CoGaMnV (#215) | DFT-r2SCAN | density: 7.92 g/cm³ | energy above competing phases: 53 meV/atom | cohesive energy: 4.13 eV/atom | states at Fermi level: 0.52 per eV per atom
BaO4Sn3 (#166) | DFT-r2SCAN | density: 5.00 g/cm³ | energy above competing phases: 215 meV/atom | cohesive energy: 4.57 eV/atom
ScMgIn (P63/mmc) | DFT-r2SCAN | density: 4.62 g/cm³ | energy above competing phases: -2 meV/atom | cohesive energy: 3.10 eV/atom | states at Fermi level: 0.20 per eV per atom
N4ZnZr6 (#63) | revTPSS | density: 7.12 g/cm³ | states at Fermi level: 0.37 per eV per atom